{"compound": "Ge3N2Sr9", "space_group": "P-3m1", "method": "r²SCAN", "saturation magnetization [T]": 0.025, "spin polarization at E_F [%]": 16}
{"compound": "S2Ta", "space_group": "R-3m", "method": "r2SCAN+rVV10", "resistivity–mean free path product along the worst axis [×10⁻¹⁶ Ω m²]": 138}
{"compound": "ScAgGe", "space_group": "Pnma", "method": "r²SCAN", "Ge 4p PDOS per atom integrated over occupied states": 3.5, "band center ε_4p − E_F of occupied Ge states [eV]": -2.97}
{"compound": "NiSnTi", "space_group": "Pnma", "method": "r²SCAN", "absolute value of the nuclear quadrupole coupling constant of nickel [MHz]": 7.36, "highest nuclear quadrupole resonance frequency of nickel [MHz]": 3.87, "principal component of the electric field gradient at the tin site [×10²¹ V/m²]": -3.95, "η_Q(Sn)": 0.78}
{"compound": "U4TiO4Se4", "space_group": "C2/m", "method": "r²SCAN", "net spin moment [μB/atom]": 0.92}
{"compound": "CdF10Sr4", "space_group": "I4/m", "method": "r²SCAN", "distance between the nearest cadmium and fluorine atoms [Å]": 2.39, "distance between the nearest strontium and fluorine atoms [Å]": 2.48}
{"compound": "Ge3La2MnPd4", "space_group": "P-4m2", "method": "r²SCAN", "N(E_F) [per eV per atom]": 0.46}
{"compound": "O8SbTlV2", "space_group": "Pnma", "method": "r²SCAN", "average volume per atom [Å³/atom]": 15.1}
{"compound": "BiLaO3", "space_group": "Pnma", "method": "r²SCAN", "mean Bader basin volume V_Bader of La [Å^3]": 18.8, "mean Bader basin volume V_Bader of Bi [Å^3]": 20.4, "mean Bader basin volume V_Bader of O [Å^3]": 15.6}
{"compound": "Ba3NbP4", "space_group": "Pnma", "method": "r2SCAN+rVV10", "distance between the nearest niobium and phosphorus atoms [Å]": 2.33, "d_NN(P–P) [Å]": 2.43, "distance between the nearest barium and phosphorus atoms [Å]": 3.14}
{"compound": "Cl6CoK2Li", "space_group": "P-3m1", "method": "r2SCAN+U+rVV10", "enthalpy of formation [eV per atom]": -1.62}
{"compound": "Cl9Pb2Rb3Sn", "space_group": "P-3m1", "method": "r2SCAN+rVV10", "average volume per atom [Å³/atom]": 34.8}
{"compound": "inverse spinel Ga2NiO4", "space_group": "Imma", "method": "r2SCAN+U", "net spin moment [μB/atom]": 0.00}
{"compound": "AgIn2La", "space_group": "Cmcm", "method": "r²SCAN", "remark": "metallic, and in good metals electrons carry most of the heat", "Pugh's ratio B/G": 2.07, "speed of sound (longitudinal) [km s⁻¹]": 3.67, "transverse wave speed c_T [km s⁻¹]": 1.99, "average sound velocity [km s⁻¹]": 2.22, "Θ_D [K]": 226, "κ_min [W m-1 K-1]": 0.50}
{"compound": "AuIrRh2", "space_group": "P4/mmm", "method": "r²SCAN", "interband ε_2 at 0.5 eV": 181, "interband ε_2 at 0.75 eV": 118, "interband ε_2 at 1 eV": 98, "interband ε_2 at 1.25 eV": 65, "interband ε_2 at 1.5 eV": 47, "interband ε_2 at 2 eV": 29}
{"compound": "Co2Ta2Ti3", "space_group": "C2/m", "method": "r²SCAN", "Curie temperature [K]": 92, "T_MF [K]": 137, "paramagnetic Curie temperature θ_p [K]": 137, "magnon energy bandwidth [meV]": 204}
{"compound": "Mg5CdO6", "space_group": "C2/m", "method": "r²SCAN", "m_h* (35° from c*) [m_e]": 0.69, "hole effective mass along [010] [m_e]": 1.4, "valence-band hole effective mass at an angle of 35° to a [m_e]": 6.2}
{"compound": "AlBiTi6", "space_group": "Amm2", "method": "r²SCAN", "Bi 6p PDOS per atom integrated over occupied states": 3.8, "band center ε_6p − E_F of occupied Bi states [eV]": -3.97}
{"compound": "BrRe3S4", "space_group": "P2_1/c", "method": "r²SCAN", "electron DOS mass m_de [m_e]": 2.8, "effective density of states for electrons at T = 300 K [cm⁻³]": 1.2e+20, "energy separation to the next conduction band [eV]": 0.00, "hole eff. mass [m_e]": 5.7, "hole DOS effective mass [m_e]": 11, "effective density of states at the valence band edge at 300 K [cm⁻³]": 9e+20}
{"compound": "YTi2Pd8", "space_group": "C2/m", "method": "r²SCAN", "R(450 nm) [%]": 52, "R(550 nm) [%]": 53, "R(633 nm) [%]": 54, "R(650 nm) [%]": 54}
{"compound": "SrSb2", "space_group": "P21/m", "method": "r2SCAN+rVV10", "11 component of the elastic stiffness tensor in Voigt notation [GPa]": 65.8, "12 component of the elastic stiffness tensor in Voigt notation [GPa]": 29.4, "13 component of the elastic stiffness tensor in Voigt notation [GPa]": 19.1, "22 component of the elastic stiffness tensor in Voigt notation [GPa]": 82.8, "23 component of the elastic stiffness tensor in Voigt notation [GPa]": 27.6, "33 component of the elastic stiffness tensor in Voigt notation [GPa]": 49.3}
{"compound": "KRb3Sn2Zn2", "space_group": "Pm", "method": "r²SCAN", "electron DOS mass m_de [m_e]": 1.1, "effective density of states for electrons at T = 300 K [cm⁻³]": 3e+19, "energy separation to the next conduction band [eV]": 0.40, "hole eff. mass [m_e]": 1.2, "hole DOS effective mass [m_e]": 1.6, "effective density of states at the valence band edge at 300 K [cm⁻³]": 4.8e+19}
{"compound": "Cl2FeO2Sn2", "space_group": "C2/m", "method": "r2SCAN+U+rVV10", "11 component of the elastic stiffness tensor in Voigt notation [GPa]": 97.9, "12 component of the elastic stiffness tensor in Voigt notation [GPa]": 40.9, "13 component of the elastic stiffness tensor in Voigt notation [GPa]": 13.2, "22 component of the elastic stiffness tensor in Voigt notation [GPa]": 78.4, "23 component of the elastic stiffness tensor in Voigt notation [GPa]": 17.6, "33 component of the elastic stiffness tensor in Voigt notation [GPa]": 33.0}
{"compound": "Cl6CsNaPu", "space_group": "P-31c", "method": "r2SCAN+U", "distance to the convex hull [meV/atom]": 18, "ρ [g/cc]": 3.05}